DFT results

formula	symmetry	method	result
Mg5Pd2ZnIn2	P4/mbm	r²SCAN	unscreened plasma energy of free electrons 5.67 eV; least unscreened plasma energy over polarisations 4.20 eV; lowest plasmon 11.79 eV; plasmonic quality −ε1/ε2 at 633 nm 1.6; sunlight absorbed by an opaque piece 18 %; daylight through a 10 nm film 25 %
simple cubic elemental bismuth	-	r2SCAN+rVV10	unscreened plasma energy of free electrons 11.56 eV; lowest plasmon 5.23 eV; plasmonic quality −ε1/ε2 at 633 nm 17; sunlight absorbed by an opaque piece 2 %; daylight through a 10 nm film 28 %; mean interband ε2 from 800 to 2500 nm 2.8
Cu<sub>5</sub>ZnGa<sub>2</sub>	I4/mmm	r²SCAN	unscreened plasma energy of free electrons 8.58 eV; least unscreened plasma energy over polarisations 8.41 eV; lowest plasmon 14.93 eV; plasmonic quality −ε1/ε2 at 633 nm 0.95; sunlight absorbed by an opaque piece 23 %; daylight through a 10 nm film 27 %
Ca<sub>2</sub>LaAg<sub>2</sub>Al<sub>7</sub>	R-3m	r²SCAN	unscreened plasma energy of free electrons 4.16 eV; least unscreened plasma energy over polarisations 3.26 eV; lowest plasmon 12.99 eV; plasmonic quality −ε1/ε2 at 633 nm 0.18; sunlight absorbed by an opaque piece 37 %; daylight through a 10 nm film 20 %